DFT results

[rev-vdW-DF2] adsorbed Si(CH3)2(OC(CH3)(CHC(CH3)(O))) on nickel (111): shortest bond from adsorbate C to surface Ni = 2.00 Å, shortest bond from adsorbate O to surface Ni = 1.98 Å, shortest bond from adsorbate Si to surface Ni = 2.25 Å, longest C-C bond length within the adsorbate = 1.51 Å, longest C-O bond length within the adsorbate = 1.37 Å, O-Si bond length within the adsorbate = 1.73 Å
[rev-vdW-DF2] Cp adsorbed on Ni-terminated δ-Ni2Si(100) (axes b < a < c): shortest bond from adsorbate C to surface Ni = 2.07 Å, longest C-C bond length within the adsorbate = 1.46 Å